DFT results

r²SCAN+rVV10 run on Ba2IrAgN [P4/mmm, no. 123], iridium-193 Mössbauer spectra finished: Ir quadrupole splitting = -8.95 mm/s, electric field gradient V_zz at Ir = -58.0 ×10²¹ V/m², asymmetry parameter η of the Ir EFG tensor = 0.00
r2SCAN run on ScMgIr2Ga2 [P-3m1, no. 164], iridium-193 Mössbauer spectra finished: Ir quadrupole splitting = 2.90 mm/s, electric field gradient V_zz at Ir = 18.8 ×10²¹ V/m², asymmetry parameter η of the Ir EFG tensor = 0.00
r2SCAN run on V4AuC3 [P63/mmc], 197Au Mössbauer spectrum finished: Au quadrupole splitting = -1.73 mm/s, electric field gradient V_zz at Au = -16.3 ×10²¹ V/m², asymmetry parameter η of the Au EFG tensor = 0.00
r2SCAN run on HfCuAu [P4/mmm, no. 123], gold-197 Mössbauer spectra finished: Au quadrupole splitting = 0.28 mm/s, electric field gradient V_zz at Au = 2.61 ×10²¹ V/m², asymmetry parameter η of the Au EFG tensor = 0.00